Simulation summary

With r²SCAN+rVV10, we obtain for Mo(CO)6 adsorbed on a full inhibitor layer of (dimethylamino)trimethylsilane (bound by SiMe3(NMe2) → SiC5H14N* + ½ H2; 2.0 per nm²), less one molecule per cell, on clean W(110) surface (A = 1.48 nm² per cell) a closest approach of the molecule's O to any surface W atom of 2.27 Å, a precursor Mo height relative to the top of the undisturbed layer (highest heavy atom) of 0.3 Å and a net Bader charge of the adsorbed molecule of -0.24 e.